First-principles data

At the DFT (LDA) level, SnCuO2 (space group P4mm) (remark: doubtful: it relaxed to a cell whose proportions differ from the given one's by over 8%) shows a N(E) within ~0.2 eV of EF of 0.469 states/eV per atom and a mean Fermi speed of 3.330 10⁵ m/s.

At the DFT (PBE) level, a (11-20)-oriented surface of VNbN2 (space group P3m1) (9.3 Å thin film) shows a N(E) within ~0.2 eV of EF of 0.756 states/eV per atom.

According to DFT (LDA), CoZn (space group P-6m2) has a N(E) within ~0.2 eV of EF of 1.088 states/eV per atom, a mean Fermi speed of 2.689 10⁵ m/s, an electron spin polarization in an energy window around EF of -65.75 % and a largest local magnetic moment (spin contribution) of 1.367 Bohr magnetons.

According to r²SCAN+rVV10, the (100) surface of AuIn2 (space group P4/nmm) (5.3 Å film) has a N(E) within ~0.2 eV of EF of 0.372 states/eV per atom.

According to DFT (PBE), the (11-20) surface of MoP (space group P-6m2) (9.7 Å film) has a N(E) within ~0.2 eV of EF of 0.895 states/eV per atom.

At the DFT (PBE) level, a (11-20)-oriented surface of NiRu (space group R-3m) (7.9 Å thin film) shows a N(E) within ~0.2 eV of EF of 1.872 states/eV per atom.

At the DFT (PBEsol) level, MnAu4 (space group I4/m) shows a N(E) within ~0.2 eV of EF of 0.306 states/eV per atom, an electron spin polarization in an energy window around EF of -5.06 % and a largest local magnetic moment (spin contribution) of 3.873 Bohr magnetons. Experiment gives it an ordered moment of 4.15 μB (for Mn, ordered alloy).

At the DFT (PBEsol) level, a (001)-oriented surface of B1 HfN (6.8 Å thin film) shows a N(E) within ~0.2 eV of EF of 0.278 states/eV per atom.

At the DFT (PBE) level, a (100)-oriented surface of LaCuAl3 (space group I4mm) (4.3 Å thin film) shows a N(E) within ~0.2 eV of EF of 0.660 states/eV per atom.

At the DFT (PBE) level, a (010)-oriented surface of NbWO4 (space group Cmmm) (14.2 Å thin film) shows a N(E) within ~0.2 eV of EF of 0.487 states/eV per atom.

At the optB86b-vdW+U level, a (100)-oriented surface of TiWO4 (space group I-4m2) (7.8 Å thin film) shows a N(E) within ~0.2 eV of EF of 0.147 states/eV per atom.

At the DFT (PBE) level, PtCuGaAs (space group P3m1) shows a N(E) within ~0.2 eV of EF of 0.364 states/eV per atom and a mean Fermi speed of 6.978 10⁵ m/s.

At the DFT (PBE) level, a (010)-oriented surface of VMnB2 (space group Amm2) (9.0 Å thin film) (remark: doubtful) shows a N(E) within ~0.2 eV of EF of 0.747 states/eV per atom, an electron spin polarization in an energy window around EF of 6.40 % and a largest local magnetic moment (spin contribution) of 3.002 Bohr magnetons.

At the DFT (r2SCAN) level, a (11-20)-oriented surface of Y2Sc2Si3 (space group P-6m2) (11.8 Å thin film) shows a N(E) within ~0.2 eV of EF of 0.632 states/eV per atom.

According to PBE+D3(BJ), an atomically thin sheet of Hg2AsI (space group R3m) (1L) has a N(E) within ~0.2 eV of EF of 0.071 states/eV per atom.

At the DFT (PBEsol) level, a (010)-oriented surface of ordered PdGe0.5Si0.5 (space group P2_1/m) (7.0 Å thin film) (remark: doubtful) shows a N(E) within ~0.2 eV of EF of 0.404 states/eV per atom.

At the DFT (PBEsol) level, a (110)-oriented surface of RuCoAl2 (space group P4/mmm) (8.2 Å thin film) shows a N(E) within ~0.2 eV of EF of 0.937 states/eV per atom.

At the DFT (PBE) level, a (001)-oriented surface of B19 MoPt (4.9 Å thin film) shows a N(E) within ~0.2 eV of EF of 0.901 states/eV per atom.

At the DFT (PBEsol) level, a (001)-oriented surface of alpha-Fe (14.2 Å thin film) shows a N(E) within ~0.2 eV of EF of 1.168 states/eV per atom, an electron spin polarization in an energy window around EF of 3.76 % and a largest local magnetic moment (spin contribution) of 2.943 Bohr magnetons.

According to DFT (PBEsol), a (001)-oriented surface of rutile IrO2 (7.9 Å thin film) has a N(E) within ~0.2 eV of EF of 0.836 states/eV per atom.

At the DFT (r2SCAN) level, an atomically thin sheet of HfTe2 (space group P-3m1) (3L) shows a N(E) within ~0.2 eV of EF of 0.213 states/eV per atom.

At the DFT (PBE) level, a (100)-oriented surface of CaMn2Ge2 (space group I4/mmm) (3.9 Å thin film) shows a N(E) within ~0.2 eV of EF of 0.679 states/eV per atom, an electron spin polarization in an energy window around EF of -14.41 % and a largest local magnetic moment (spin contribution) of 3.370 Bohr magnetons.

At the optB86b-vdW level, a (001) film of Al2Cu (about 13 Å thick ({111} on the underlying cubic axes), with Rh for the outermost Cu) shows a N(E) within ~0.2 eV of EF of 0.398 states/eV per atom.

At the DFT (PBEsol) level, TiPtSi2 (space group Pmn2_1) shows a N(E) within ~0.2 eV of EF of 0.435 states/eV per atom.